Simulation summary

Crystal; Case; Method; Remark; Result
the reaction Rh(acac)2* + O* → Rh(acac)* + CH3C(O)2CHC(CH3)O* on Rh(100); acac: acetylacetonate; optB88-vdW//rev-vdW-DF2; "the same calculation in rev-vdW-DF2 missed its lab check; the barrier may be too low, as DFT didn't follow the whole path; DFT didn't follow the whole path"; activation energy relative to the separately adsorbed reactants 1.79 eV
the reaction H2O* + I* → HI* + OH* on Mo(110) precovered with 6.2 I per nm²; 1.12 nm² cell; optB88-vdW//rev-vdW-DF2; "the same calculation in rev-vdW-DF2 missed its lab check on clean surfaces' barriers; the path may rise further; only an estimate, as no saddle converged"; "activation energy relative to the separately adsorbed reactants 1.03 eV; Ea,rev (from separately adsorbed products) 0.05 eV"
the reaction IrCp(CO)2* + H* → Ir(CO)2* + CpH* on Ir(211) precovered with 5.5 H per nm²; 1.82 nm² cell; RPBE//rev-vdW-DF2; "an adsorbate's ring lies on the surface, and has nearly left its metal; the barrier may be too low, as DFT didn't follow the whole path; only an estimate, as no saddle converged"; activation energy relative to the separately adsorbed reactants 1.10 eV